Calculated properties

reaction MoH2Cp2* → MoHCp2* + H* on Mo(321) precovered with 6.6 CO per nm², slab area 1.67 × 10⁻¹⁴ cm² per cell
functional: harmonic transition-state theory on RPBE//rev-vdW-DF2
remark: may be too fast, as any rise to the separated fragments isn't counted
common logarithm of the reaction probability per surface collision from the gas phase at 300 °C, layer blocking not included: -3.4

surface reaction HCOOH(ads) → COOH(ads) + H(ads) on Cp-covered Ru(0001) (1.3 Cp nm⁻²), slab area 1.59 × 10⁻¹⁴ cm² per cell
functional: harmonic transition-state theory on rev-vdW-DF2
remark: this method missed its lab check on clean surfaces' barriers; any barrier to entering the layer is left out
common logarithm of the reaction probability per surface collision from the gas phase at 300 °C, layer blocking not included: 0.0

elementary step CH₃CH₂I* → CH₂CH₂I* + H* on the Rh(111) surface precovered by 2.5 Me-amd nm⁻², 1.57 nm² cell, Me-amd: N,N'-dimethylacetamidinate
functional: harmonic transition-state theory on RPBE//rev-vdW-DF2
remark: may be too fast, as any rise to the separated fragments isn't counted; a reactant or product has no intact minimum
common logarithm of the reaction probability per surface collision from the gas phase at 300 °C, layer blocking not included: -15.9